Calculated properties

Si0.5Ge0.5(100)-(2×1) slab with every dimer atom bonded to a single F, etch step H(g) → H (on its neighbour Si), with the surface's Ge-Si parted (the first reaction of H• near the Ge-Si back bond of (*Si)2(*SiF)GeF), near the site: one Si atom starts bonded to Si at 2.35, Ge at 2.39, Ge at 2.40, Ge at 2.40 Å, 1.22 nm² cell by r2SCAN+rVV10 (remark: one random arrangement of the alloy) -> length of the new Si-H bond in the product 1.51 Å